DFT results

formula & symmetry & system & theory & remark & result \\
\hline
La3Ni4Si2 & C2/m & (110) surface, 14.9 Å film & PBEsol & - & vacuum work function 3.44 eV \\
HfTiZnGa & I$\bar{4}$m2 & - & PBEsol & - & density of states N(E) averaged over approximately E$_{F}$ ± 0.2 eV 0.780 states/eV per atom; mean Fermi velocity ⟨v$_{F}$⟩ 3.380 10⁵ m/s; Hill shear modulus 55.24 GPa; Hill Young's modulus E$_{H}$ 144.4 GPa; elastic constant C$_{11}$ 185.7 GPa; elastic constant C$_{12}$ 81.07 GPa \\
LuSc$_{3}$Ge$_{4}$ & Cm & - & r2SCAN & - & formation energy from the elements -0.90 eV atom⁻¹ \\
Sc$_{3}$CoZn$_{2}$ & P4/mmm & (110) slab, film 9.0 angstroms in thickness & HSE06 & doubtful & vacuum work function 3.74 eV \\